Calculated properties

We ran r²SCAN+rVV10 on rev-vdW-DF2 geometries on an ordered monolayer of the thiol C10H5F17S (R-SH → RS* + ½ H2, R = 1H,1H,2H,2H-perfluorodecyl) on bare Ir(111) surface (molecular coverage 2.62 nm⁻², 1 per periodic cell) (remark: not checked against measurements) and found that its bare-substrate work function is 5.65 eV.
When extra Ga atom at an interstitial site near the amorphous Al$_{2}$O$_{3}$/amorphous InGa$_{3}$Zn$_{2}$O$_{8}$ interface (6.7 Å into the amorphous InGa3Zn2O8 from interface 1, bonded to 5 O at charge +3, Fermi level at the VBM of amorphous InGa3Zn2O8, against α-Ga) is calculated with HISS (remark: one site in one model; includes a wider rearrangement of the stack; the defect moves or rebonds away from this site; not converged with the cell's size; a hybrid's energy for a metal is a doubtful reference; not checked against measurements), the E$_{form}$(q = +3) is -10.17 eV.
We ran PBEsol ΔSCF on r²SCAN+rVV10 geometries on an F atom (bonded to Si, and to Hf of the surface; F-Si 1.71 Å, F-surface Hf 2.20 Å) of intact adsorbed SiF4 on clean (001)-oriented monoclinic HfO$_{2}$ surface (θ = 0.95 nm⁻²) (remark: its lab check passed, but had no case like this; the surface is metastable, as it has a lower form; at best metastable, as a reacted form is lower; a bond of the surface opens) and found that its F 1s core ionization energy (relative to the vacuum level of the surface with no adsorbate, calibrated using one experimental peak) is 693.02 eV.
When interstitial fluorine just below the silicon-terminated (111) surface of NiSi$_{2}$ (most favorable subsurface site in the 2.58–5.16 Å depth range for the most weakly adsorbed atom at a coverage of 5.9 F atoms per nm² (3 per supercell), the rest left on the surface) is calculated with rev-vdW-DF2 (remark: this method missed its lab check on pure metals), the energy relative to the adsorbed state F* is 3.23 eV.
We ran r²SCAN molecular dynamics on the recoil ejection of Cl from the surface of clean Cu(111) surface after addition of 9.1 Cl/nm² (Cl recoil perpendicular to and away from the surface, outermost site, 3 Cl–Cu surface bonds, cell area 0.66 nm², 0 K) (remark: this method missed its lab check on differences between elements' cohesive energies; may be off, as the trajectory didn't conserve energy well) and found that its recoil energy threshold is 2.88 eV and its threshold recoil energy divided by the unrelaxed removal energy is 1.08.
We ran harmonic transition-state theory on rev-vdW-DF2 on loss of one H atom from adsorbed CHCHCHCHCH to the surface, forming CHCHCHCHC* and H*, on Si-terminated Mo$_{5}$Si$_{3}$(110) (remark: this method missed its lab check on barriers) and found that its log10(k$_{1}$/s⁻¹), forward step, T = 200 °C is 4.0, its log10(k$_{1}$/s⁻¹), forward step, T = 300 °C is 5.7, its log10(k$_{1}$/s⁻¹), forward step, T = 400 °C is 6.8 and its log10 k$_{b}$ (s⁻¹ per site, unit coverages) at 300 °C is 5.3.
When an O atom (bonded to 2 In and 2 Zn; to 2 In and 1 Zn without the defect; 2.79 Å from the defect) at an O vacancy (charge 0; the missing O was bonded to 2 In and 2 Zn; nearest metals In at 1.7 Å, Zn at 1.7 Å, In at 2.4 Å, Zn at 2.7 Å and Zn at 3.1 Å) in non-crystalline In–Ga–Zn oxide with [In]:[Ga]:[Zn] = 5:1:6 is calculated with HSE06 on r²SCAN geometries (remark: such values missed their lab check; a learned potential made the glass), the ¹⁷O quadrupolar coupling constant C_Q is 4.51 MHz.
When the recoil ejection of H3O from the surface of hydroxylated α-cristobalite SiO$_{2}$(101) (4.9 OH/nm², as single silanols) with 2.5 HCl/nm² added (outward-normal kick to the whole H$_{3}$O, not covalently bound, O 0.99 Å below the topmost atom, 1.63 nm² surface cell at 0 K) is calculated with r2SCAN meta-GGA (remark: not checked against measurements; it's an ion on the surface but leaves neutral, so this includes moving an electron), the ΔE for removal of neutral H$_{3}$O to infinity (all atoms frozen) is 6.30 eV.
When the reaction GaBr2* + F* + HBr(g) → GaBr3* + HF(g) at a top Ga atom (originally bonded to 6 F) on six-coordinated surface site of GaF$_{3}$(01$\bar{1}$2) (surface area of 2.01 nm² per cell) is calculated with rev-vdW-DF2//r²SCAN+rVV10 (remark: not checked against measurements; a state may be metastable), the energy change on ligand uptake is 0.53 eV.
When the La$_\text{V}$ defect in vanadium aluminum carbide [P6$_{3}$/mmc] is calculated with r2SCAN meta-GGA, the atomic magnetic moment of lanthanum is 0.06 Bohr magnetons, the defect relaxation volume is 23.0 Å3, the shortest lanthanum-carbon distance is 2.45 Å, the shortest lanthanum-aluminum distance is 2.80 Å and the shortest lanthanum-vanadium distance is 3.02 Å.
We ran r²SCAN+rVV10 on the etch step *TaOF + *F → TaOF2(g) (the Ta is an adatom, and takes F from the terrace) on Ta(110) with 3.3 F per nm² on its terrace (1.23 nm² cell) (remark: not checked against measurements; the open-shell product is less sure) and found that its net reaction energy after product desorption is 5.26 eV and its product desorption energy from the most stable adsorption geometry found is 4.92 eV.
When gaseous Zn(NHtBu) (name: (tert-butylamido)zinc) is calculated with G0W0@ωB97X-D3(BJ)//ωB97X-D3(BJ) (remark: not checked against measurements), the electron binding energy of occupied level 13, numbered downward from the highest with degenerate levels taken together is 15.2 eV, the electron binding energy of occupied level 14, numbered downward from the highest with degenerate levels taken together is 15.2 eV, the electron binding energy of occupied level 15, numbered downward from the highest with degenerate levels taken together is 15.7 eV, the electron binding energy of occupied level 16, numbered downward from the highest with degenerate levels taken together is 16.8 eV, the electron binding energy of occupied level 17, numbered downward from the highest with degenerate levels taken together is 16.9 eV and the electron binding energy of occupied level 18, numbered downward from the highest with degenerate levels taken together is 18.1 eV.
We ran optB88-vdW//rev-vdW-DF2 on the reaction CH3CH2OH* → CH3CHOH* + H* on Ru(0001) precovered with 9.8 CO per nm² (1.02 nm² cell) (remark: not checked against measurements; includes a transfer of charge that depends on the cell, and is probably overstated) and found that its reaction energy for separately adsorbed reactants and products is 0.32 eV.
When an ordered monolayer of the carboxylic acid C7H6O2 (R-COOH → RCOO* + H*, R = phenyl, H* on a surface anion) on bare La$_{2}$O$_{3}$(0001) in its hexagonal polymorph is calculated with BEEF-vdW on rev-vdW-DF2 geometries (remark: not checked against measurements; a small difference, which magnifies errors; at one density or more, includes a rearrangement of the surface), the reaction energy ΔE$_{r}$ per molecule inserted into the monolayer (from 2.99 to 3.74 molecules/nm², negative if downhill) is -1.6 eV and the reaction energy ΔE$_{r}$ per molecule inserted into the monolayer (from 3.74 to 4.99 molecules/nm², negative if downhill) is -1.1 eV.
We ran r²SCAN+rVV10//rev-vdW-DF2 on the RuH$_{2}$(PF$_{3}$)$_{2}$* fragmentation step giving RuH$_{2}$(PF$_{3}$)* + PF$_{3}$* on a RuAl(110) slab with an Al/Ru mixed termination (remark: the same calculation in rev-vdW-DF2 missed its lab check; a bond is so stretched that an adsorbate may be little more than its pieces; a ligand is bound by another atom than usual; the slab's lower magnetic state isn't used) and found that its intrinsic activation energy of the surface step, from the adsorbed reactant is 0.05 eV.
We ran r2SCAN meta-GGA on an O vacancy (charge +2) in amorphous In-Ga-Zn oxide (In:Ga:Zn = 1:1:4) (remark: not checked against measurements; a learned potential made the glass; without the cell's charged background, about 0.2 eV higher per unit of positive charge; with the core hole its sign may differ; some sites include a lasting rearrangement of the glass) and found that its defect-induced change in the average initial-state 1s binding energy of the same oxygen atoms within 4 Å of the defect (mean across 24 sites) is 0.19 eV, its minimum over 24 defect sites of the mean initial-state O 1s core-level binding-energy shift of O atoms within 4 Å of the defect, relative to the same atoms without the defect is -0.12 eV and its ΔBE(O 1s) (initial state, with defect minus without for the same atoms, mean over O at r ≤ 4 Å from the defect, max over 24 sites) is 0.45 eV.
When CH3NC(CH3)N adsorbed on Ni/Si-terminated NiSi(010) (axes b < a < c) is calculated with optB88-vdW//rev-vdW-DF2 (remark: the same calculation in rev-vdW-DF2 missed its lab check), the E$_{form}$ (ref. CH$_{4}$(g), NH$_{3}$(g), H$_{2}$(g)) is 1.80 eV.
When Ar at the Cu/β-Si$_{3}$N$_{4}$ coincidence phase boundary, (111) plane of Cu against (0001) plane of β-Si$_{3}$N$_{4}$ (area per solute 0.50 nm², supercell with 9:1 surface cells, rotation angle 0°, in-plane strains in Si$_{3}$N$_{4}$ of -0.3% and -0.3%) is calculated with r2SCAN meta-GGA (remark: this method missed its lab check; an idealized interface, with no sites tried inside the Si3N4; the conductor would break within itself first; the fracture surfaces are metastable), the change in ideal work of separation per segregant atom, Rice-Wang thermodynamic model, segregant on the Cu fracture surface (negative if embrittling) is -3.79 eV and the change in work of separation per unit area (solute on the Cu fracture surface) is -1.22 J/m².
When the Rh$_\text{Si}$ defect in silicon (neutral charge state with 1 unpaired electron) is calculated with r²SCAN + T-matrix and Boltzmann transport (remark: this method missed its lab check; leaves out scattering by the defect's spin or reorientation; rough, as it's largely extrapolated to long waves; rough, as its electronic state depends on the k-points), the lattice thermal conductivity at room temperature for a defect concentration of 1 × 10²¹ cm⁻³ is 13.5 W m⁻¹ K⁻¹.
We ran optB88-vdW//rev-vdW-DF2 on the reaction Rh(C2H4)2(acac)* → Rh(CH3C(O)CHC(CH2)O)(C2H4)2* + H* on Rh(211) precovered with 7.9 O per nm² (1.78 nm² cell, acac: acetylacetonate) (remark: the same calculation in rev-vdW-DF2 missed its lab check on clean surfaces' barriers; the surface itself rearranges; it binds differently on the clean surface) and found that its transition-state destabilization relative to the clean surface, both energies referenced to the gas (positive = less stable) is 2.03 eV.
When a surface O atom (bonded to H and 2 Zr; donating an H bond to O; 0.1 Å above the adsorbate-free surface's top heavy atom) beside reacted acetylacetone (enol) (split into C5H7O2 (on Zr) and H (on O)) on clean (001)-oriented monoclinic ZrO$_{2}$ surface (θ = 0.93 nm⁻²) is calculated with PBEsol ΔSCF on r²SCAN+rVV10 geometries (remark: its lab check passed, but had no case like this; the surface is metastable, as it has a lower form; other products may be lower), the O 1s core ionization energy (relative to the vacuum level of the surface with no adsorbate, calibrated using one experimental peak) is 537.03 eV and the XPS chemical shift of O 1s from the substrate component is 1.21 eV.
We ran HSE06 hybrid DFT on N on O's site in amorphous In-Ga oxide (In:Ga = 1:5) (at an O site originally bonded to Ga at 1.84 Å, Ga at 1.85 Å, Ga at 2.14 Å, Fermi level at the conduction band minimum, against ½N2 and ½O2) (remark: a learned potential made the glass; not checked against measurements, and a related check on crystals missed; one site in one model) and found that its E$_{form}$, charge state +1 is 5.42 eV and its E$_{form}$, charge state -1 is 3.72 eV.
When the reaction Pt(CH3)2(cod)(g) + CH3CH(CH3)OH(g) → Pt(s) + CH3C(CH3)O(g) + 5 C2H2(g) + 5 H2(g) (cod: 1,5-cyclooctadiene) is calculated with optB88-vdW//rev-vdW-DF2 (remark: this method missed its lab check, putting depositions too far uphill), the ZPE-uncorrected reaction energy (electronic energies only) is 12.97 eV, the Gibbs free energy of reaction at 200 °C and 1 bar partial pressure of each gas is 5.01 eV, the Gibbs free energy of reaction at 300 °C and 1 bar partial pressure of each gas is 3.66 eV and the Gibbs free energy of reaction at 400 °C and 1 bar partial pressure of each gas is 2.30 eV.
We ran ωB97M-V/C-PCM//B3LYP-D4 on the aqueous oxidation of the Si-Si bond of SiHF-Si on an edge of a ten-atom cage cut from silicon and capped with H, as on a (100) face (a cluster model of silicon) by H2O2 with NH3 (3 further explicit waters, etchant at 1 mol/L, its parts already together, multistep oxidation) (remark: this method missed its lab check) and found that its relative Gibbs energy of the pre-reactive complex (25 °C, separated reactants as zero) is 21.9 kJ mol⁻¹, its Gibbs energy of the addition intermediate at 25 °C measured from the isolated reactants is 5.1 kJ mol⁻¹, its Gibbs free energy of TS2 (Si–O formation, Si–Si and O–O cleavage, H transfer) relative to the separated reactants at 25 °C is 28.5 kJ mol⁻¹ and its Gibbs free energy of the product complex relative to the separated reactants at 25 °C is -493.1 kJ mol⁻¹.